a-SiO2 surface at a coverage of 4.1 OH/nm², band of the Si-H stretch of SiH3 bonded to O (the higher in wavenumber of 2 such; 2 modes per cell) at the reacting site after the step O-H* + SiH3(NiPr2) → O-SiH3* + HNiPr2, cell covering 1.5 square nanometres by rev-vdW-DF2 (remark: one small patch, and a learned potential made the glass; the product may have lower forms) => average length of the bonds undergoing the stretching vibration 1.487 Å
Si(100)-(2×1) with 0.5 ML NH2 and 0.5 ML H (one of each on every dimer, NH2 all on one side of the row), band of the N-H stretch of weakly hydrogen-bonded NH bonded to two Si (one mode per cell) at the reacting site after the step N-H* + SiMe3(NMe2) → N-SiMe3* + HNMe2, cell covering 1.2 square nanometres by r2SCAN+rVV10 (remark: the product may have lower forms) => average length of the bonds undergoing the stretching vibration 1.022 Å, longitudinal interatomic force constant (Cartesian IFC) of the bond 38.3 eV/Å², hydrogen-to-nitrogen distance in the hydrogen bond 2.26 Å
hydroxylated wurtzite ZnO(10-10), with 3.0 terminal OH, 3.0 bridging OH and 3.0 H2O per nm², band of the O-H stretch of hydrogen-bonded OH bonded to three Zn (4 modes per cell), 1.3 nm² cell by rev-vdW-DF2 => average length of the bonds undergoing the stretching vibration 1.011 Å
AlN(10-10), with one NH2 on each top Al and one H on each top N, band of the N-C stretch of CH3 bonded to N (mixed with the C-C stretch of CH3 bonded to C; the 2nd highest in wavenumber of 3 such; one mode per cell) at the reacting site after the step N-H* + Hf(NEtMe)4 → N-Hf(NEtMe)3* + HNEtMe, 0.9 nm² cell by rev-vdW-DF2 (remark: the product may have lower forms) => average length of the bonds undergoing the stretching vibration 1.457 Å